With r2SCAN with spin–orbit coupling, we obtain for CdKSbCl6 in P312, #149 a r2SCAN band gap with spin-orbit coupling of 3.42 eV.